r2SCAN on HSE06 geometries gives O-site Se (SeO) in IGZO (InGaZnO4) in P2/m (Ga and Zn ordered in rows, charge +3, spin 1/2, on the O site with 1 Ga and 3 In at a mean 2.15 Å, about C1 symmetry, nucleus: Zn with 4 O at 1.94 to 2.15 Å, 2.92 Å from the atom with the most spin) (remark: this charge is never the stable one; the isotropic part lacks core polarization) an isotropic hyperfine coupling constant of ⁶⁷Zn of -5.68 MHz and a ⁶⁷Zn anisotropic hyperfine constant b (A∥ = a + 2b) of 0.41 MHz.
r2SCAN on HSE06 geometries predicts that O-site F adjacent to a Zn vacancy defect (FO–VZn) in zinc oxide (ZnO) (charge +1, spin 1, about Cs symmetry, nucleus: Zn with 4 O at 1.94 to 2.01 Å, 2.01 Å from the atom with the most spin, mean of 2 alike, the higher in isotropic coupling's size of 2 such) (remark: the isotropic part lacks core polarization) has an isotropic hyperfine coupling constant of ⁶⁷Zn of -10.2 MHz and a ⁶⁷Zn anisotropic hyperfine constant b (A∥ = a + 2b) of -1.10 MHz.